Simulation summary

Crystal	Symmetry	Case	Functional	Atomic volume [Å³/atom]
trigonal ZnMgO2	P3m1, No. 156	(0001) in-plane biaxial strain of -0.75%	PET-OMAD-S (machine-learned potential)	11.8
trigonal Cu2Co	P-3m1, No. 164	-	GGA-PBEsol	11.0